Task: estimate the PBE result for monoclinic TaVO₄ in P2/m (remark: not the ground state).
Answer: net magnetization 0.00 μB/atom

Q: What does PBE give for orthorhombic Co₅Pd₃Si₂Ge₂ in Pmm2?
A: The net magnetization is 0.14 μB/atom.

Task: estimate the PBE0 result for monoclinic Li₄VCO₆ in C2.
Answer: net magnetization 0.08 μB/atom

Task: estimate the PBE+U result for monoclinic BaCr₂O₅ in C2/m.
Answer: net magnetization 0.50 μB/atom

Q: What does PBEsol give for BaSrNiWO6 in F-43m (+0.8% uniaxial strain along [001])?
A: The net magnetization is 0.20 μB/atom.

Task: estimate the PW91 result for orthorhombic MoMn in Cmmm (under uniaxial strain of +0.5% in the [100] direction).
Answer: net magnetization 0.66 μB/atom

Q: What does AM05 give for tetragonal CoPdGe in P4/nmm?
A: The net magnetization is 0.14 μB/atom.

Task: estimate the PBE+U result for AgMnTlO3 in Pnma.
Answer: net magnetization 0.50 μB/atom

Task: estimate the PBEsol result for orthorhombic W₂IrCo₅ in Amm2.
Answer: net magnetization 0.18 μB/atom

Q: What does WC give for tetragonal Cr₂MnFe in P4/mmm?
A: The net magnetization is 0.00 μB/atom.

Task: estimate the r2SCAN result for monoclinic Mg₃MnO₄ in C2/m.
Answer: net magnetization 0.00 μB/atom

Q: What does r2SCAN give for orthorhombic SrCdNi₄O₈ in Imm2?
A: The net magnetization is 0.00 μB/atom.